First-principles data

LiMgPd2 [#225]; DFT (r2SCAN); magnetic moment: 0.0 μB per atom